DFT results

According to LAK on r²SCAN geometries, an In atom (with a share of the trapped electrons; neighbours O at 2.13, 2.14 and 2.53 Å; nearest metal Ga at 2.77 Å; 3.12 Å from the defect) at interstitial H (charge -1; as a hydroxyl; nearest metals Ga at 2.4 Å, Zn at 2.5 Å, In at 3.1 Å, Ga at 3.4 Å and Zn at 3.6 Å) in a-InGaZnO4 (low density, 5.53 g/cc) (remark: such values missed their lab check, which had only other elements; a learned potential made the glass; metals trap two of the electrons, and in HSE06 such forms are almost never as stable as charge +1; includes a lasting rearrangement of the glass) has a quadrupole coupling C_Q of ¹¹⁵In of 381 MHz and a field-gradient asymmetry η of 0.71.
At the transition-state theory on HSE06-D3(BJ)//r²SCAN+rVV10 with a ωB97M-V cluster correction level, the etch step (*O)2SiCl2 + HF(g) → (*O)SiCl2F + *OH (HF breaking the Si-O back bond) on α-quartz SiO2(0001) with a geminal silanol density of 9.7 nm⁻² (periodic slab with a lateral area of 1.44 nm²) (remark: r2SCAN+rVV10 missed its lab check on barriers) shows a log10 of the rate of crossing the barrier in s⁻¹ (from the gas at 1 Torr, per free site, 25 °C) of -18.0, a log10 of the rate of crossing the barrier in s⁻¹ (from the gas at 1 Torr, per free site, 250 °C) of -9.3, a log10 of the rate of crossing the barrier in s⁻¹ (from the gas at 1 Torr, per free site, 600 °C) of -4.6, a log10 of the rate constant of crossing the barrier in s⁻¹ (from the adsorbed state, 25 °C) of -14.6, a log10 of the rate constant of crossing the barrier in s⁻¹ (from the adsorbed state, 250 °C) of -3.0 and a log10 of the rate constant of crossing the barrier in s⁻¹ (from the adsorbed state, 600 °C) of 3.1.